[ωB97M-V//ωB97X-D3(BJ)] gas-phase oxidative addition of SiH2Cl2 to Ru(dmbd)(CO)2 to give Ru(SiH2Cl)(dmbd)Cl(CO)2, dmbd: 2,3-dimethylbutadiene (remark: this method missed its lab check on activation energies; part of the path wasn't followed, so the barrier may be higher): Δ‡H at 298 K (singlet PES, referenced to separated reactants) = -9.6 kJ/mol
[ωB97M-V//ωB97X-D3(BJ)] gas-phase abstraction Ir(MeCp)(cod) + CH3 → Ir(cyclo[CH2CH2CHCHCH2CHCHCH])(MeCp) + CH4, cod: 1,5-cyclooctadiene (remark: this method missed its lab check on activation energies): H(TS) − H(separated reactants) at 298 K on the doublet (S = 1/2) surface = 36.9 kJ/mol
[ωB97M(2)//PBE0-D3(BJ)] gas-phase reaction TaCl4(OMe) → TaHCl4 + HCHO (remark: not checked against measurements; the saddle lies below the separated products): enthalpy of activation at 298 K (one step) = 217.1 kJ/mol
[ωB97M(2)//PBE0-D3(BJ)] gas-phase reaction ZnEt2 + NH3 → ZnEt(NH2) + C2H6 (remark: not checked against measurements; the barrier from the reactants' complex may be much higher): apparent enthalpy barrier of the single step at 298 K, relative to infinitely separated reactants = 110.2 kJ/mol